Task: estimate the r2SCAN-D4//PBE0-D3(BJ) result for the gas-phase reaction Li(NEt2) → Li + NEt2 (remark: not checked against measurements).
Answer: bond dissociation enthalpy at 298 K 225.2 kJ/mol

Q: What does detailed balance with unit sticking on r2SCAN+rVV10//rev-vdW-DF2 give for WOI3_ads on tungsten (110) (remark: the same calculation in rev-vdW-DF2 missed its lab check on binding energies; some starts fell apart, so it may be short-lived)?
A: The common logarithm of the desorption rate coefficient k_des in s⁻¹ at 200 °C is -52.4, the common logarithm of the desorption rate coefficient k_des in s⁻¹ at 300 °C is -39.9 and the common logarithm of the desorption rate coefficient k_des in s⁻¹ at 400 °C is -31.2.

Q: What does PBEsol give for wurtzite-structure AlN with 25% of its cation sites occupied by Lu (stress-free, one quasi-random Al36Lu12N48 cell, single domain) (remark: not checked against measurements)?
A: The elastic stiffness coefficient c11 (Voigt notation) is 291 GPa, the elastic stiffness coefficient c12 (Voigt notation) is 136 GPa, the elastic stiffness coefficient c13 (Voigt notation) is 122 GPa, the elastic stiffness coefficient c33 (Voigt notation) is 239 GPa and the elastic stiffness coefficient c44 (Voigt notation) is 90 GPa.

Q: What does r2SCAN+rVV10 on r2SCAN geometries give for an extra Al atom in amorphous SiO2 of low density (charge +2, Fermi level at mid-gap, mean over cells' lowest sites) (remark: not checked against measurements; the glass is a bond-switching model; charge or spin leaves the guest in some cells)?
A: The formation energy in the Al-rich limit (bulk Al reference) is 2.74 eV and the solution energy (atomic Al reference) is -1.00 eV.

Task: estimate the r2SCAN ΔSCF result for an In atom (neighbours O at 2.08, 2.18, 2.27, 2.30, 2.50 and 2.60 Å; H at 1.84 Å; nearest metal Ga at 3.06 Å; 1.84 Å from the defect) at an O vacancy holding one H (charge -1; as H on metal; the missing O was bonded to 2 In and 1 Ga; nearest metals In at 1.9 Å, In at 2.1 Å, Ga at 2.9 Å, In at 3.1 Å and Ga at 3.2 Å) in amorphous In-Ga-Zn oxide (In:Ga:Zn = 4:2:3) (remark: not checked against measurements; a learned potential made the glass; it may ionize in a larger cell; metals trap two of the electrons, and in HSE06 such forms are almost never as stable as charge +1; includes a lasting rearrangement of the glass; without the cell's charged background, about 0.2 eV higher per unit of positive charge).
Answer: In 3d core-level binding energy shift relative to the In average in the defect-free film 0.27 eV

Task: estimate the rev-vdW-DF2//r2SCAN+rVV10 result for the reaction Be (adatom) + Ga (top layer) → Be (top layer) + Ga (adatom) (incorporation of an adatom) on clean GaN(10-10) surface (1.32 nm² cell) (remark: not checked against measurements).
Answer: energy change on incorporation (negative if favorable) -2.16 eV

Q: What does r²SCAN give for an O atom (bonded to 1 Ga and 2 Zn; 3.26 Å from the defect) at an O vacancy (charge +2; the missing O was bonded to 2 In, 1 Ga and 1 Zn; nearest metals In at 2.4 Å, In at 2.5 Å, Zn at 2.5 Å, Ga at 2.9 Å and Ga at 3.4 Å) in amorphous InGaZnO4 quenched at 3 K/ps (remark: such values missed their lab check; a learned potential made the glass)?
A: The nuclear quadrupole coupling constant C_Q of ¹⁷O is 5.10 MHz and the η (EFG) is 0.21.

Task: estimate the ωB97M(2) with measured sublimation enthalpies result for the reaction Ru(EtCp)(dmpd)(g) + 7 N2H4(g) → Ru(s) + 14 HCN(g) + 17 H2(g) (dmpd: 2,4-dimethylpentadienyl) (remark: the same calculation in ωB97M-V missed its lab check).
Answer: reaction enthalpy at 298 K 11.87 eV

Q: What does r²SCAN give for an O atom (neighbours Ga at 1.82 Å (which has 4 O), Zn at 2.02 Å (5 O), In at 2.14 Å (6 O); 2.63 Å from the defect) at an O vacancy holding one H (charge -1; as H on metal; the missing O was bonded to 1 In, 1 Ga and 1 Zn; nearest metals Zn at 1.9 Å, In at 2.2 Å, Ga at 2.4 Å, Ga at 3.0 Å and Ga at 3.4 Å) in amorphous In-Ga-Zn oxide (In:Ga:Zn = 2:1:1) (remark: such values missed their lab check; a learned potential made the glass; metals trap two of the electrons, and in HSE06 such forms are almost never as stable as charge +1; includes a lasting rearrangement of the glass)?
A: The nuclear quadrupole coupling constant C_Q of ¹⁷O is 4.78 MHz and the η (EFG) is 0.81.

Task: estimate the optB88-vdW//r2SCAN+rVV10 result for the reaction OctPO3H2 → C8H18O3P* + H* (by C-H scission; OctPO3H2 = octylphosphonic acid) on pristine Cu(111) (1.48 nm² cell) (remark: not checked against measurements).
Answer: E(adsorbed products) − E(separated reactants) -0.48 eV

Q: What does HSE06 at r2SCAN's lattice give for a vacancy of O next to interstitial H in bixbyite In2O3 (space group Ia-3) (charge +1, C1 symmetry, local vibrational mode: the 3rd highest of 3) (remark: the H fills the vacancy; may lie within the host's longitudinal optical band)?
A: The vibrational frequency in the harmonic approximation is 649 cm-1.

Task: estimate the rev-vdW-DF2 with HSE06 band edges result for P in an interstitial position in cubic SrTiO3 (with the pure elements as reservoirs) (remark: a lower state may be missing; an unsure finite-size correction; not checked against measurements).
Answer: E_form (E_F at midgap) -0.18 eV and stable charge state q at midgap E_F 5 e